crystal  case  theory  remark  result
alpha-cristobalite SiO₂ (101) surface, single silanol coverage 4.9 /nm²  reaction O-Hf(C5H5)(NMe2)2* + H2 → O-HfH(C5H5)(NMe2)* + HNMe2 (co-reactant's ligand exchange; following O-H* + HfCp(NMe2)3 → O-Hf(C5H5)(NMe2)2* + HNMe2; the grafted Hf is bonded to one O of the surface), surface supercell of 1.63 nm²  RPBE//r2SCAN+rVV10  r2SCAN+rVV10 missed its lab check on barriers; a lower path may exist  activation barrier (from the adsorbed state) 1.37 eV; transition-state energy (relative to the separated reactants) 1.42 eV
gas-phase reaction Zr(NMe2)(OH)3 → Zr(OH)3 + NMe2  -  a collision-limit estimate on CCSD(T)//PBE0-D3(BJ)  not checked against measurements  log10 of an upper bound on the high-pressure rate constant in s⁻¹ (200 °C) -20.7; log10 of an upper bound on the high-pressure rate constant in s⁻¹ (300 °C) -13.9; log10 of an upper bound on the high-pressure rate constant in s⁻¹ (400 °C) -9.1
reaction CF₃CN⁺(g) → CF₃C(g) + N⁺(g)  parent molecule: trifluoroacetonitrile  ωB97M-V//ωB97X-D3(BJ)  not checked against measurements  dissociation energy at 0 K 10.21 eV
gas-phase reaction Bi(OiPr)3 → Bi(OH)(OiPr)2 + propene  -  CCSD(T)//PBE0-D3(BJ)  not checked against measurements  activation enthalpy at 298 K (one step) 248.0 kJ/mol
5-atom Au cluster on a single sheet of h-BN  no chemical reaction with the support  r2SCAN+rVV10  this method missed its lab check  energy of the heaped or upright form less the flat-lying form 0.09 eV
free-standing (100) slab of monoclinic (P21/c) HfO₂ with 6 cation layers  each surface carrying 1 added H₂O per 27 Å²  LDA on r2SCAN+rVV10 geometries  not checked against measurements; sensitive to the arrangement of H  magnitude of the difference between its faces' vacuum levels 0.00 eV
gaseous HfI(NMe2)⁻  doublet, anion of: (dimethylamido)iodohafnium  ωB97X-D3(BJ)  -  zero-point energy 2.205 eV
aqueous-phase [Cu(NH₃)(OH)(H₂O)₃]+  square pyramidal, doublet  ωB97M-V/SMD//B3LYP-D4 with no outer waters  -  HOMO energy -9.982 eV; LUMO energy (may be a diffuse state) -0.249 eV; continuum solvation energy -351.9 kJ/mol; dipole moment (about the center of mass) 8.80 D
Si2N2O on Si(001)  mean line of the regular O atoms inside the amorphous Si2N2O in a stack  HSE06 ΔSCF  one small model of the interface  core-level O 1s binding energy (from the valence band maximum of Si, calibrated to one measured line) 531.49 eV
the reaction SiH2I* → SiHI* + H* on Ni/Si-terminated NiSi(010) (axes b < a < c)  -  harmonic transition-state theory on optB88-vdW//rev-vdW-DF2  the same calculation in rev-vdW-DF2 missed its lab check on barriers; the barrier may be too low, as DFT didn't follow the whole path  log10 of the forward rate constant in s⁻¹ (200 °C) 8.5; log10 of the forward rate constant in s⁻¹ (300 °C) 9.3; log10 of the forward rate constant in s⁻¹ (400 °C) 9.8; log10 of the backward rate constant in s⁻¹ (300 °C, per site at unit coverages) 4.1
Cr interstitial inside the layer of free-standing monolayer 2H-MoTe₂  -  hybrid DFT (HSE06)  may be a broken-symmetry spin state; such sites, shapes and spins missed their lab check  net spin moment (charge +1) 1 μB; net spin moment (charge -2) 2 μB
CH2N adsorbed on Al-terminated γ-TiAl(110)  -  rev-vdW-DF2  -  shortest bond from adsorbate C to surface Al 2.02 Å; shortest bond from adsorbate N to surface Al 2.02 Å; shortest bond from adsorbate N to surface Ti 2.03 Å; C-H bond length within the adsorbate 1.10 Å; C-N bond length within the adsorbate 1.47 Å